DFT results

- Ge diffusion along the coincidence-site-lattice interface between Cu(111) and N-terminated WC-structured TaN(0001), matched at 4:3 surface cells, rotated by 30°, TaN strained by -0.6% and -0.6%: r²SCAN (remark: this method missed its lab check; an idealized interface) energy of the substitutional Ge above the most stable state of Ge there 0.00 eV, energy of the pair of substitutional Ge and a vacancy on Cu sites above the most stable state of Ge there 0.25 eV